[HSE06+D3(BJ)] C4O6 (#14): lowest zone-center optical phonon frequency (negative if imaginary) = -157.6 cm-1
[PET-OMat-S (machine-learned potential)] NbAl7 (Fm-3m): lowest zone-center optical phonon frequency (negative if imaginary) = 88.32 cm-1